First-principles data

monoclinic ZrO2 in P21/c, Re on Zr's site, net spin 3 μB at charge 0 and 2 μB at charge -1 by HISS (remark: such values missed their lab check) → ΔE_rel at q = 0, initial geometry q = -1 0.91 eV, S (q = 0, from the q = -1 geometry) 14, effective vibrational quantum ħΩ at charge 0 along the generalized coordinate Q between charge states 0 and -1 58 meV, ΔE_rel at q = -1, initial geometry q = 0 0.86 eV, S (q = -1, from the q = 0 geometry) 14, effective vibrational quantum ħΩ at charge -1 along the generalized coordinate Q between charge states 0 and -1 55 meV
InGaZnO4 in the amorphous state, O atom (bonded to 2 In and 2 Zn at 2.02 to 2.27 Å), defect-free, melt-quenched sample 5 by LAK on r2SCAN geometries (remark: such values missed their lab check; a learned potential made the glass) → C_Q (e²qQ/h) of ¹⁷O 2.38 MHz
model Cu native oxide (Cu2O(100), [μ-OH] = 5.6 nm⁻²) vs. a-SiO2 ([OH] = 4.1 nm⁻²), initial uptake of tricarbonyl(trimethylenemethane)ruthenium after the inhibitor butanethiol (100 Pa; a layer with a one-molecule gap in each cell wherever it stays), precursor supplied at 10 Pa by transition-state theory on HSE06-D3(BJ)//r2SCAN+rVV10 (no better than guessing on published processes) (remark: r2SCAN+rVV10 missed its lab check on sticking probabilities; first steps on ideal surfaces, not a film's selectivity; one patch of a glass that a learned potential made; the reference surface relaxed to a lower form; the slab has a lower form; this approach missed its lab check on selectivity; uptake on oxidised Cu may be too low) → decimal log of the ratio of uptake rates on oxidized Cu and on SiO2 at 150 °C -42.3
Al on Zn's site with added H near the interface of amorphous Al2O3 on amorphous InGaZn4O7, 0.1 Å into the amorphous InGaZn4O7 from interface 1 by HISS (remark: one site in one model; a metastable level in HSE06; the passivant doesn't stay bonded at the defect; the same calculation in HSE06 missed its lab check) → E(+1/0) − E_V, with E_V of amorphous InGaZn4O7 1.75 eV
conversion of SiF(NH2)2(N(SiH3)2) and H2O into SiF(OH)(NH2)2 and SiH3(NHSiH3) in water, undissociated species, c = 1 mol/L, pure H2O as implicit solvent only by r2SCAN-D4/SMD//B3LYP-D4 (remark: checked against only a few measurements) → ΔG_rxn at 25 °C -42.7 kJ/mol
gas-phase reaction Si(tBu)4 → SiH(tBu)3 + Me2C=CH2 by ωB97M(2)//PBE0-D3(BJ) (remark: not checked against measurements) → ΔrH(298 K) 54.1 kJ/mol
R3m InGaZnO4 with 11.1% of the Zn atoms replaced by Zr (1.4×10²¹ cm⁻³), periodically doped crystal, Ga and Zn segregated by layer, neutral dopants, cell held at the pristine r2SCAN size and shape, no spin-orbit interaction by r²SCAN (remark: not checked against measurements) → ΔE_V on doping (host-core aligned) -0.202 eV, valence-band-edge spectral weight after doping 67 %, zirconium character of the valence band edge 0.3 %, conduction-band shift ΔE_c relative to the undoped crystal, aligned at the host cores -0.053 eV, spectral weight retained by the conduction band edge 98 %, CBM weight on Zr 0.7 %
aqueous cleavage of the Hf-O bond of Hf(OH)3-OZr(OH)3 (a cluster model of doped or mixed HfO2) by acid hydrolysis with H3O⁺, microsolvated by 3 additional H2O, c(etchant) = 1 mol/L, bond hydrolysis by ωB97M-V/C-PCM//B3LYP-D4 (remark: this method missed its lab check; includes the metal's uptake of water; the metal may hold too few waters; forms with a further bridge, which can be much lower, were left out) → ΔG_RC relative to isolated reactants (T = 25 °C) -133.4 kJ/mol, free energy barrier to Hf–O bond breaking measured from the isolated reactants at 25 °C -44.5 kJ/mol, Gibbs free energy change from the separated reactants to the product complex at 25 °C -119.2 kJ/mol
aqueous cleavage of the Si-O bond of Si(OH)2(O⁻)-OSiH3 (a cluster model of SiO2 in an alkali) by HF2⁻, microsolvated by 3 extra waters, 1 mol/L etchant, associative route by ωB97M-V/C-PCM//B3LYP-D4 (remark: this method missed its lab check; continuum solvation is poor at so high a charge) → ΔG_RC relative to isolated reactants (T = 25 °C) -43.8 kJ/mol, G(TS1) − G(separated reactants) for Si–F formation at 25 °C -3.2 kJ/mol, Gibbs free energy change for forming the intermediate adduct from the separated reactants at 25 °C -19.5 kJ/mol, ΔG of TS2 vs. separated reactants (Si–O cleavage, 25 °C) 13.8 kJ/mol, Gibbs free energy change from the separated reactants to the product complex at 25 °C -28.1 kJ/mol
Hf0.5Zr0.5O2:(La,F) in the polar Pca2₁ phase, 6.25% cation-site La and 3.12% anion-site F, stress-free, Hf15Zr15La2O62F2 SQS supercell, one configuration by HSE (remark: not checked against measurements) → Hill-averaged bulk modulus 198 GPa, arithmetic mean of the Voigt and Reuss shear moduli 101 GPa
α-cristobalite SiO2 cut along the (101) plane and hydroxylated to 4.9 Q³ Si–OH groups per nm², etch step (*O)3Zr(OH) + HF(g) → (*O)3ZrF + H2O(g) (HF replacing OH; Zr in place of the reacting Si atom), A_cell = 1.63 nm² by r2SCAN+rVV10 (remark: the saddle covers only a later part of the step; charges from the smooth valence density) → net atomic charge of the reacting Zr in the TS from Bader analysis 2.67 e, net atomic charge of the reacting O in the TS from Bader analysis -1.31 e, net atomic charge of the reacting F in the TS from Bader analysis -0.73 e, net atomic charge of the reacting H in the TS from Bader analysis 0.66 e
m-HfO2(-111), clean surface, etch step CF4(g) → CF3 (on 1 O) + F (on 1 Hf) (CF4 breaking its C-F bond), 1.31 nm² slab cell by r2SCAN+rVV10 → interatomic F-C distance in the activated complex (bond cleaved by the reaction) 1.88 Å, lower bound on the magnitude of the transition-state imaginary frequency 361 cm⁻¹